Calculated properties

Calculations on K replacing Ti in dititanium nitride (space group P42/mnm) with r2SCAN yield a magnetic moment of K of 0 μB, a relaxation volume of 12.0 Å³, a shortest K-N distance of 2.28 Å and a shortest K-Ti distance of 2.96 Å.